Calculated properties

* AgZnVO4, (100) slab, thickness of about 8 Å, with substitution of the outermost O by S: PBEsol computed Eg 1.5 eV
* (110)-oriented Sr4ZnIn3 surface (space group No. 123), 5.6 Å slab: HSE06 computed Eg 0.0 eV
* Ba5RhAu2 (space group Pbam): HISS computed Eg 0.0 eV
* (110)-oriented Zr3Pd2In surface (space group No. 123), 4.4 Å slab: HSE06 computed Eg 0.0 eV
* (001)-oriented ZrVGe surface (space group No. 139), 14.4 Å slab: LDA computed Eg 0.0 eV
* (100)-oriented SrAu5Zn surface (space group No. 119), 7.1 Å slab: r²SCAN-L computed Eg 0.0 eV
* In3Au6Bi2Sb (space group No. 8): r2SCAN computed Eg 0.0 eV
* (100)-oriented SrRh2Sn2 surface (space group No. 129), 6.8 Å slab: PBEsol computed Eg 0.0 eV
* (100)-oriented Ga6PAs5 surface (space group No. 5), 11.9 Å slab: LDA computed Eg 0.9 eV
* Mg3La4Y (space group P4/mmm), (110) surface, 10.9 Å film: PBEsol computed Eg 0.0 eV
* (110)-oriented PbClBr surface (space group No. 62), 5.9 Å slab: PBEsol computed Eg 3.3 eV
* (110)-oriented VPt8 surface (space group No. 139), 17.6 Å slab: PBEsol computed Eg 0.0 eV
* ordered GaP0.5Sb0.5, (010) slab, ~7 Å slab cut parallel to {11-20} of the hexagonal parent structure, with Al occupying the outermost Ga sites: HSE06 computed Eg 0.0 eV
* (100)-oriented alpha-Na2UO4 surface, 14.2 Å slab: LDA+SOC computed Eg 1.4 eV
* (001)-oriented La4Zn2O surface (space group No. 139), 21.8 Å slab: HSE12 computed Eg 0.0 eV
* Ta8Ga (space group No. 71): BEEF-vdW computed Eg 0.0 eV